Computed values

According to TASK, PtRb2O2 in Immm, #71 has a computed difference between the minimum direct gap and the fundamental gap with the TASK functional of 0.17 eV.
At the TASK level, InSiSb in Imm2 shows a computed difference between the minimum direct gap and the fundamental gap with the TASK functional of 0.12 eV.
At the TASK level, SrLi2SiSe4 in I-42m, #121 shows a computed difference between the minimum direct gap and the fundamental gap with the TASK functional of 0.00 eV.
According to TASK, rubidium beryllium phosphate (RbBePO4) in Pna21, #33 has a computed difference between the minimum direct gap and the fundamental gap with the TASK functional of 0.00 eV.
At the TASK level, Zn2GeTe4 in I-4, #82 shows a computed difference between the minimum direct gap and the fundamental gap with the TASK functional of 0.13 eV.
According to TASK, CuLuS2 in P3m1, #156 has a computed difference between the minimum direct gap and the fundamental gap with the TASK functional of 0.80 eV.
According to TASK, Nb2Te4O13 in Pc, #7 has a computed difference between the minimum direct gap and the fundamental gap with the TASK functional of 0.01 eV.
According to TASK, Sn2O3 in R-3 has a computed difference between the minimum direct gap and the fundamental gap with the TASK functional of 0.00 eV.
At the TASK level, spinel zinc indate in Fd-3m, #227 shows a computed difference between the minimum direct gap and the fundamental gap with the TASK functional of 0.03 eV.
At the TASK level, lithium magnesium germanate (Li2MgGeO4) in Pmn21, #31 shows a computed difference between the minimum direct gap and the fundamental gap with the TASK functional of 0.04 eV.
According to TASK, YVO4 in I41/amd has a computed difference between the minimum direct gap and the fundamental gap with the TASK functional of 0.00 eV.
At the TASK level, GeP2S6 in R3, #146 shows a computed difference between the minimum direct gap and the fundamental gap with the TASK functional of 0.00 eV.
At the TASK level, Cd2SiS4 in I-4 shows a computed difference between the minimum direct gap and the fundamental gap with the TASK functional of 0.29 eV.
At the TASK level, KNaNb2O6 in Pm shows a computed difference between the minimum direct gap and the fundamental gap with the TASK functional of 0.39 eV.
At the TASK level, yttrium oxytelluride (Y2O2Te) in I4/mmm, #139 shows a computed difference between the minimum direct gap and the fundamental gap with the TASK functional of 1.48 eV.
At the TASK level, langasite-type BNGS shows a computed difference between the minimum direct gap and the fundamental gap with the TASK functional of 0.05 eV.